Formula & Symmetry & System & Functional & Result \\
\hline
Ti2CAs & R-3m & (11-20) slab, 7.9 Å thin film & DFT-LDA & WF 4.37 eV \\
alpha-uranium oxide tetrafluoride & - & neutral O-site vacancy, 36 atoms per supercell & DFT (PBEsol) & average outward displacement of the defect's nearest neighbors -0.540 Å; displacement d_max of the most displaced host atom 2.377 Å \\